Calculated properties

[r²SCAN] Zr3Cu3Zn8 (Immm): states at the Fermi level = 0.45 per eV per atom